{"compound": "AcMo3(BO3)4", "space_group": "R32", "method": "r²SCAN+U", "spacing between the uppermost valence band and the next one of like spin [eV]": 0.00}
{"compound": "CsCrW2O8", "space_group": "P-3m1", "method": "r²SCAN+U", "spacing between the uppermost valence band and the next one of like spin [eV]": 0.05}
{"compound": "Tl2VTe3O12", "space_group": "R-3m", "method": "r2SCAN", "spacing between the uppermost valence band and the next one of like spin [eV]": 1.66}
{"compound": "Cr(O2)F4", "space_group": "P-1", "method": "r²SCAN+rVV10", "spacing between the uppermost valence band and the next one of like spin [eV]": 0.01}
{"compound": "CaCrF5", "space_group": "C2/c", "method": "r²SCAN+U", "spacing between the uppermost valence band and the next one of like spin [eV]": 0.10}
{"compound": "HfGeVO6", "space_group": "P42nm", "method": "r²SCAN+U", "spacing between the uppermost valence band and the next one of like spin [eV]": 0.32}
{"compound": "grattarolaite (Fe3O3(PO4))", "method": "r²SCAN+U", "spacing between the uppermost valence band and the next one of like spin [eV]": 0.10}
{"compound": "FeP4O12", "space_group": "C2/c", "method": "r²SCAN+U", "spacing between the uppermost valence band and the next one of like spin [eV]": 0.00}
{"compound": "CaMnZnH6", "space_group": "P63/mmc", "method": "r2SCAN", "spacing between the uppermost valence band and the next one of like spin [eV]": 0.23}
{"compound": "K3Pm3NpS8", "space_group": "R-3m", "method": "r²SCAN+rVV10", "spacing between the uppermost valence band and the next one of like spin [eV]": 0.17}
{"compound": "betaII-lithium iron silicate", "method": "r²SCAN+U", "spacing between the uppermost valence band and the next one of like spin [eV]": 0.00}
{"compound": "Fe2OF3", "space_group": "Pmn21", "method": "r²SCAN+U", "spacing between the uppermost valence band and the next one of like spin [eV]": 0.00}
{"compound": "CaFe5O7", "space_group": "Cmcm", "method": "r²SCAN+U", "spacing between the uppermost valence band and the next one of like spin [eV]": 0.00}
{"compound": "BiMgRuO6", "space_group": "P-31c", "method": "r2SCAN", "spacing between the uppermost valence band and the next one of like spin [eV]": 0.00}
{"compound": "C3H5Cl3MnN2", "space_group": "C2/c", "method": "r²SCAN+rVV10", "spacing between the uppermost valence band and the next one of like spin [eV]": 0.00}
{"compound": "NpZrN2Te", "space_group": "P21/m", "method": "r2SCAN", "spacing between the uppermost valence band and the next one of like spin [eV]": 0.20}
{"compound": "CoCl2·H2O", "space_group": "Pna21", "method": "r²SCAN+U+rVV10", "spacing between the uppermost valence band and the next one of like spin [eV]": 0.09}
{"compound": "CsCoInF6", "space_group": "Imma", "method": "r²SCAN+U", "spacing between the uppermost valence band and the next one of like spin [eV]": 0.13}
{"compound": "Li2CrTi2S6", "space_group": "C2/m", "method": "r2SCAN", "spacing between the uppermost valence band and the next one of like spin [eV]": 0.83}
{"compound": "KFeF4 (potassium tetrafluoroferrate(III))", "space_group": "Cmcm", "method": "r²SCAN+U", "spacing between the uppermost valence band and the next one of like spin [eV]": 0.00}
{"compound": "BaNiScS3", "space_group": "P-1", "method": "r2SCAN", "spacing between the uppermost valence band and the next one of like spin [eV]": 0.19}
{"compound": "OsI2F2", "space_group": "Cmmm", "method": "r²SCAN+rVV10", "spacing between the uppermost valence band and the next one of like spin [eV]": 0.59}
{"compound": "K2RaIrO4", "space_group": "I-4m2", "method": "r2SCAN", "spacing between the uppermost valence band and the next one of like spin [eV]": 0.51}
{"compound": "Tl3CrNp2S6", "space_group": "C2/m", "method": "r2SCAN", "spacing between the uppermost valence band and the next one of like spin [eV]": 0.13}
{"compound": "Ba5Fe3F19", "space_group": "I4/m", "method": "r²SCAN+U", "spacing between the uppermost valence band and the next one of like spin [eV]": 0.00}
{"compound": "BiPaMoO6", "space_group": "P-31c", "method": "r2SCAN", "spacing between the uppermost valence band and the next one of like spin [eV]": 0.00}
{"compound": "Rb2Eu(CO3)2", "space_group": "R-3m", "method": "r2SCAN", "spacing between the uppermost valence band and the next one of like spin [eV]": 0.00}
{"compound": "K2LaCeS4", "space_group": "P2/m", "method": "r²SCAN+rVV10", "spacing between the uppermost valence band and the next one of like spin [eV]": 2.02, "depth of the opposite-spin valence-band top below the VBM [eV]": 2.05}
{"compound": "RbCdPdBr6", "space_group": "C2", "method": "r²SCAN+rVV10", "spacing between the uppermost valence band and the next one of like spin [eV]": 0.70}
{"compound": "Na3PtO4", "space_group": "P2/c", "method": "r2SCAN", "spacing between the uppermost valence band and the next one of like spin [eV]": 0.11}
{"compound": "Na2Co(SO4)2·4H2O", "space_group": "P21/c", "method": "r²SCAN+U", "spacing between the uppermost valence band and the next one of like spin [eV]": 0.00, "depth of the opposite-spin valence-band top below the VBM [eV]": 0.24}
{"compound": "C8H11ClCuN2O3S", "space_group": "P-1", "method": "r²SCAN+rVV10", "spacing between the uppermost valence band and the next one of like spin [eV]": 0.02, "depth of the opposite-spin valence-band top below the VBM [eV]": 0.07}